low-density non-crystalline InGaZnO$_{4}$ (mass density 5.53 g/cm³), Ga atom (bonded to 4 O; 3.96 Å from the defect) at an O vacancy (charge +2; the missing O was bonded to 2 In, 1 Ga and 1 Zn; nearest metals Zn at 2.2 Å, In at 2.5 Å, In at 2.6 Å, Ga at 3.0 Å and Ga at 3.3 Å) | r²SCAN (remark: such values missed their lab check; a learned potential made the glass; includes a lasting rearrangement of the glass) | quadrupole coupling C_Q of ⁷¹Ga: -17.7 MHz | field-gradient asymmetry η: 0.51